DFT results

Calculations on RbAlSbH (space group R3m) with DFT-LDA yield an average electron effective mass of 0.15 m_e. With DFT (PBEsol), we obtain for NaBaHgBi (space group F-43m) an average electron effective mass of 0.16 m_e.